Simulation summary

AuCu3-type MgPd3 (111), 9.0 Å slab by PBEsol => γ_surf 1.45 J m-2
SnGeN2 (010) (space group No. 46), 7.7 Å slab by PET-OMat-S (machine-learned potential) => γ_surf 0.94 J m-2